## intermetallic FeNiZn₂ [P4/mmm], (110) surface plane, 7.4 Å thick film
vdW-DF2 results
electronic DOS in a window of about ±0.2 eV centered on the Fermi energy: 0.624 states/eV per atom
spin polarization ratio near the Fermi energy: -34.81 %
largest on-site spin moment: 2.441 Bohr magnetons

## intermetallic Ti₄Ru [R3̄m]
vdW-DF-cx results
remark: doubtful: it includes the strain energy of another functional's geometry
formation energy: -0.32 eV per atom

## Hf₂VCN₂ [P3m1], (112̄0) surface plane, 9.4 Å thick film
HSE results
computed E_gap: 0.00 eV

## intermetallic Ni₂Pd₄AgBi [P4/mmm]
r²SCAN results
total magnetic moment per atom: 0.18 μ_B/atom

## ordered Hf₀.₅Ti₁.₅Cu [P4mm], neutral hafnium-on-copper antisite (13-fold site), calculated in a cell of 24 atoms
HISS results
electronic DOS in a window of about ±0.4 eV centered on the Fermi energy: 0.577 states/eV per atom

## silver germanide (Ag₈Ge) [C2/m]
r²SCAN results
remark: doubtful
electronic DOS in a window of about ±0.4 eV centered on the Fermi energy: 0.248 states/eV per atom

## W₃VS₇Se [P3m1], substitutional antimony impurity at the selenium site, site fraction 1/4
HSE06+D3(BJ) results
remark: doubtful: the run may have ended in a false, metastable or unconverged electronic or spin state
spin polarization ratio near the Fermi energy: 37.03 %
total spin magnetic moment of the cell: 3.062 Bohr magnetons

## manganese germanide (Mn₂Ge), (101̄0)-cut slab, t ≈ 14 Å, outermost Mn atoms replaced with Ni
HSE results
total magnetic moment per atom: 2.11 μ_B/atom

## radium lanthanum osmium oxide (Ra₂LaOsO₆) [Fm3̄m], (110) surface plane, 9.1 Å thick film
HSE results
remark: not the ground state
total magnetic moment per atom: 0.30 μ_B/atom

## lanthanum nickel nitride (La₂NiN₂) [I4/mmm]
LDA results
electronic DOS in a window of about ±0.4 eV centered on the Fermi energy: 0.386 states/eV per atom

## yttrium vanadium nitride (YVN₂) [P6₃/mmc]
MACE-MPA-0 (machine-learned potential) results
cell volume per atom: 11.2 Å^3/atom

## ordered Cd₀.₄Zn₀.₆S₀.₄Se₀.₆ [R3m], (112̄0) surface plane, 8.0 Å thick film
PET-OMAD-S (machine-learned potential) results
γ_surf: 0.34 J/m²

## scandium aluminum niobium oxide (ScAlNb₂O₈) [Cm], substitutional nitrogen impurity at the oxygen site (site 5 of 8), site fraction 1/32
HSE results
computed largest gap near E_F: 2.269 eV
computed energy of the lowest unoccupied state relative to the highest occupied state: 2.269 eV
total spin magnetic moment of the cell: 1 Bohr magnetons
largest on-site spin moment: 0.646 Bohr magnetons

## Cs₄HCl₂Br [P2/m], neutral missing chlorine atom (site 2 of 2), 32-atom supercell, referenced to the pure elements
LDA results
remark: doubtful: it includes the strain energy of another functional's geometry
formation energy: 4.61 eV

## intermetallic TiNbMo₂ [P4/mmm]
r2SCAN-L results
electronic DOS in a window of about ±0.4 eV centered on the Fermi energy: 1.204 states/eV per atom

## MgCu₂P₂O₈ [P1]
r²SCAN results
largest on-site spin moment: 0.722 Bohr magnetons

## ordered Sr₀.₅Ca₀.₅PdP [Pmm2]
HISS results
remark: doubtful: the cell and its end members may not have kept one structure
ΔH_mix relative to CaPdP (Pmc21) and SrPdP (Pmc21): 42.44 meV atom⁻¹

## TiPtSTe₃ [P3m1], substitutional nitrogen impurity at the sulfur site, site fraction 1/4
SevenNet-0 (machine-learned potential) results
remark: doubtful: it includes the strain energy of another functional's geometry
substitution energy E_sub: 0.85 eV

## Hf₂Ir₂CoNiAl₂ [P4̄m2]
TM results
electronic DOS in a window of about ±0.4 eV centered on the Fermi energy: 0.440 states/eV per atom
spin polarization ratio near the Fermi energy: 28.20 %
largest on-site spin moment: 1.201 Bohr magnetons

## FrMnF3 [Pm-3m], neutral F vacancy, 30-atom cell
r²SCAN results
total spin magnetic moment of the cell: 1 Bohr magnetons
largest on-site spin moment: 4.460 Bohr magnetons

## In₆Ga₆PN₉As₂ [Pm], near configuration
r²SCAN results
closest separation of the P atom pair: 3.539 angstrom

## intermetallic Ag₅Cu [Amm2], substitutional platinum impurity at the copper site, site fraction 1/6
LDA results
electronic DOS in a window of about ±0.4 eV centered on the Fermi energy: 0.280 states/eV per atom

## dysprosium ruthenium boride (DyRu₃B₂) [P6/mmm], substitutional carbon impurity at the boron site, site fraction 1/12
r²SCAN results
substitution energy E_sub: 0.95 eV

## calcium vanadium oxide (Ca₆VO₈) [Fm3̄m], substitutional sodium impurity at the calcium site, site fraction 1/12
r²SCAN results
spin polarization ratio near the Fermi energy: 98.30 %
total spin magnetic moment of the cell: 1.001 Bohr magnetons
largest on-site spin moment: 0.522 Bohr magnetons